First-principles data

DFT (r2SCAN) gives interstitial O at the metastable form of the coincidence interface of Al3Sc(111) with N-terminated wurtzite AlN(000-1) (most stable site, one solute atom per 1.16 nm², matched at 4:13 surface cells, rotated by 13.9°, AlN strained by 3.2% and 3.2%) (remark: an idealized interface, with no sites tried inside the AlN; the clean interface may be only metastable) a shortest O-Al distance from the solute of 1.95 Å, a shortest O-Sc distance from the solute of 2.04 Å, a Bader charge of the O solute of -1.56 e and a Voronoi volume of the O solute of 13.0 Å³.
transition-state theory with Eckart tunneling on r²SCAN-D4//ωB97X-D3(BJ) predicts that the gas-phase proton-transfer reaction SiH(CH₃)₃ + CH₃OH → SiH(CH₃)₂(OCH₃) + CH₄ (remark: the same calculation in ωB97M-V missed its lab check on rates) has a log10 of the rate constant in cm³ molecule⁻¹ s⁻¹ (100 °C, high-pressure limit) of -36.6, a log10 of the rate constant in cm³ molecule⁻¹ s⁻¹ (200 °C, high-pressure limit) of -31.9, a log10 of the rate constant in cm³ molecule⁻¹ s⁻¹ (300 °C, high-pressure limit) of -28.7 and a log10 of the rate constant in cm³ molecule⁻¹ s⁻¹ (400 °C, high-pressure limit) of -26.5.
DD-RSH-CAM gives H_{O} in cubic Sc₂O₃ (remark: the host's gap may be too wide; this method missed its lab check) a transition level above valence band (+1/0) of 6.10 eV, a transition level below conduction band (+1/0) of 1.18 eV, a transition level above valence band (0/-1) of 6.41 eV and a transition level below conduction band (0/-1) of 0.87 eV.
HSE06 ΔSCF on r²SCAN+rVV10 geometries gives a Cl atom (no bond to the surface; accepting 3 H bonds from N) of reacted HCl (split into Cl (with no bond to the surface) and H (on N)) on AlN(0001) with NH₂ (θ = 3/4) and NH₃ (θ = 1/4) coadsorbed on separate top-layer Al atoms (coverage 1.00 × 10¹⁴ cm⁻²) (remark: its lab check passed, but had no case like this; the slab has an unscreened polarization field; the slab's own field lowers the top's lines by roughly 0.55 eV against the substrate's; other products may be lower) a core-level Cl 2p3/2 binding energy (from the vacuum level of the adsorbate-free surface, calibrated to one measured line) of 200.71 eV.
DFT-PBEsol gives wurtzite Al₀.₆₇Sc₀.₃₃N doped with Ge (18.8% of cation sites), charge-compensated by cation vacancies (6.25% of cation sites) (fully relaxed, single Al₂₀Sc₁₆Ge₉N₄₈ SQS) a longitudinal sound speed along c at open circuit of 7.59 km/s.
PBE0-D3(BJ)//ωB97X-D3(BJ) gives the gas-phase dissociative electron attachment e⁻ + AlH(OMe)2 → AlH(OMe)⁻ + OCH3 (remark: not checked against measurements) a thermochemical threshold energy at 0 K of 3.55 eV.
DFT (r2SCAN) gives a •Si≡O_3 centre near the polar-face 4H-SiC/SiO₂ interface (4.6 Å into the amorphous SiO2 from interface 1, the Si face, (0001), of 4H-SiC against SiO2, total charge 0, reaction: Si-H + H2O → Si-OH + H2) (remark: one path at one site in one model; not checked against measurements) an energy of the initial state relative to the neutral passivated site alone and H2O in the gas of -0.28 eV, an energy of the transition state relative to the neutral passivated site alone and H2O in the gas of 1.53 eV and an energy of the final state relative to the neutral passivated site alone and H2O in the gas of -1.04 eV.
r²SCAN+rVV10 predicts that a C atom (bonded to H, 2 C and Zr; one of 5 alike) of intact adsorbed ZrCp(NMe2)3 on clean Rh(111) surface (coverage 1.01 × 10¹⁴ cm⁻²) has a bond length C-H of 1.08 Å, a shortest bond length C-C of 1.40 Å, a longest bond length C-C of 1.42 Å, a bond length C-Zr of 2.64 Å and a height above the adsorbate-free surface's top heavy atom of 5.1 Å.
DFT (r2SCAN) gives the polar o-phase of HfO₂ (Pca2_1) with Sn substituting 6.25% of the cations and 3.12% of the O sites left vacant without charge compensation (zero stress, single Hf₃₀Sn₂O₆₂ SQS, homogeneous polarization switching via the tetragonal phase) (remark: the same calculation in r2SCAN+rVV10 missed its lab check; the tetragonal structure is distorted; real films switch at far lower fields) an intrinsic coercive field from the path's steepest slope (forward) of 14.7 MV/cm and an intrinsic coercive field from the path's steepest slope (backward) of 9.0 MV/cm.
RPBE on rescaled r²SCAN geometries gives a free-standing 0.56 nm diameter [111] nanowire of Ag (Fm-3m) (10 atoms per repeat) (remark: this method missed its lab check on elements' work functions; partly reconstructed from the ideal cut; may not be converged in k-points) a work function of 4.04 eV.
r²SCAN+rVV10 predicts that a free-standing (010) film of 3 cation layers cut from monoclinic (P21/c) Hf0.5Zr0.5O2 (Hf and Zr in alternate planes, bare) (remark: not checked against measurements; it may have no barrier to the lower form; only metastable) has an effective coordination number in cation layer 1 (counted from the face with the higher vacuum level) of 4.6, an effective coordination number in cation layer 2 (counted from the face with the higher vacuum level) of 6.0 and an effective coordination number in cation layer 3 (counted from the face with the higher vacuum level) of 5.1.
HSE06 (partly with r²SCAN force constants) + T-matrix gives Y_{Si} in 4H-SiC (4H structure, k site of the Si sublattice, defect charge -1) (remark: not checked against measurements; the defect's scattering is probably a little low; a weak resonance can come from the cell's size; from a small supercell, whose images affect the defect strongly) a resonant phonon-scattering frequency of 3.9 THz.
r²SCAN with semicore states gives an O atom (bonded to 2 In and 2 Zn at 1.96 to 2.28 Å) in amorphous In-Ga-Zn oxide (In:Ga:Zn = 5:1:3) (defect-free, quenched sample 3) (remark: such values missed their lab check; a learned potential made the glass; the sign means little, as η is near 1) a quadrupole coupling C_Q of ¹⁷O of 1.72 MHz.
r²SCAN on r²SCAN+rVV10 geometries gives a surface Hf atom (bonded to 4 F and 4 O; 2.2 Å below the adsorbate-free surface's top heavy atom) beside reacted AlMe3 (split into CH3Al (on F) and C2H6 (with no bond to the surface)) on monoclinic HfO₂ (1̄11) surface after fluorination (18.3 × 10¹⁴ F atoms/cm²) (coverage 0.76 × 10¹⁴ cm⁻²) (remark: the surface is metastable, as it has a lower form; other products may be lower; less sure, as electrons probably drifted into a level that the hole pulls down) a Bader charge of Hf (with the core hole, counting its charge) of 2.90 e.
scalar-relativistic r²SCAN predicts that a neutral Ag atom interacting with a neutral Te atom in vacuum (most stable electronic state found within the spin-unrestricted approach) has a net number of unpaired spins (0.8 Å apart) of 1, a net number of unpaired spins (0.9 Å apart) of 1, a net number of unpaired spins (1 Å apart) of 1, a net number of unpaired spins (1.1 Å apart) of 1, a net number of unpaired spins (1.2 Å apart) of 1 and a net number of unpaired spins (1.3 Å apart) of 1.
DFT (r2SCAN) gives N on O's site in amorphous In-Ga-Zn oxide (In:Ga:Zn = 2:3:1) (at an O site originally bonded to Ga at 1.87 Å, In at 2.12 Å, In at 2.14 Å) (remark: a learned potential made the glass; not checked against measurements, and a related check on crystals missed; the RPA puts such levels lower in energy; one site in one model) a transition level below conduction band (+1/-1) of 0.48 eV.
rev-vdW-DF2 predicts that the Mo₂N(001) slab (β phase, Mo/N termination) with Mo(NH₃)Br₃ adsorbed (remark: this method missed its lab check; some starts fell apart, so it may be short-lived) has a formation energy (against Mo(s), HBr(g), NH3(g) and H2(g)) of -5.55 eV.
rev-vdW-DF2//r²SCAN+rVV10 gives the reaction H* + H* → H2(g) (recombinative desorption) at two neighbouring top atoms (Ga-H and Ga-H) on H-covered GaN(0001), with one In atom in the nearest like top site that isn't bonded to the site (θ_H = 0.75 ML, cell area 1.05 nm²) (remark: r2SCAN+rVV10 missed its lab check on barriers) an activation barrier of 2.40 eV.
DFT (r2SCAN) gives N on O's site in amorphous In-Ga oxide (In:Ga = 1:2) (charge 0, with N bonded to Ga at 1.89 Å, Ga at 1.98 Å, In at 2.19 Å) (remark: a learned potential made the glass) a Bader charge of that N of -1.15 e.
DFT-PBEsol gives antipolar orthorhombic (Pbca) Hf0.5Zr0.5O2 with Mn on 3.12% of the cation sites and compensating vacancies on 1.56% of the O sites (stress-free, one quasi-random Zr16Hf15MnO63 cell) (remark: not checked against measurements) an energy relative to the polar Pca21 phase of -10.7 meV per formula unit.
HSE06 on r²SCAN+rVV10 geometries gives the 180° polarization domain wall on the (100) plane of orthorhombic ZrO₂ (space group No. 29, Pca2_1) (with the tetragonal pattern reversed and the polar layers in register, strained across the polar axis by 0% along a and -1.5% along b) (remark: not checked against measurements) a calculated band gap (of a single domain, on the supercell's k-mesh) of 5.49 eV, a calculated band gap (with the walls, on the supercell's k-mesh) of 5.30 eV, a valence band edge relative to a single domain's of 0.12 eV and a conduction band edge relative to a single domain's of -0.07 eV.
DFT (LDA) gives Hf-doped rutile TiO₂ (1 Hf replacing Ti in 8 formula units) (P1 structure, (101) film constrained to the MoO₂ lattice, directions refer to the ideal rutile cell, single-domain response at fixed strain and 0 K) (remark: the same calculation in r2SCAN+rVV10 missed its lab check; for one orientation of the dopants; the cell is polar, so this may be a frozen ferroelectric's response; r2SCAN+rVV10 missed a lab check of how strain shifts anatase's soft mode; undoped rutile TiO2 comes out much too soft) a polarization induced by 1 MV/cm (normal to the film, in the softer sense) of 14.11 μC/cm² and an energy density stored at 1 MV/cm (normal to the film, in the softer sense) of 6.31 J/cm³.
DFT (r2SCAN) predicts that a Zn atom (bonded to 4 O at 1.87 to 2.31 Å) in reduced-density amorphous InGaZnO₄ (ρ = 5.53 g cm⁻³) (defect-free, melt-quenched sample 2) (remark: such values missed their lab check; a learned potential made the glass) has a quadrupole coupling C_Q of ⁶⁷Zn of 42.3 MHz and a field-gradient asymmetry η of 0.79.
DFT (LDA) predicts that Ge-doped antipolar orthorhombic Pbca Hf₀.₅Zr₀.₅O₂ with 18.8% of the cation sites occupied by Ge (fully relaxed, single Hf₁₃Zr₁₃Ge₆O₆₄ SQS) (remark: not checked against measurements; the polar phase is strongly distorted) has an energy relative to the polar Pca21 phase of 51.2 meV per formula unit.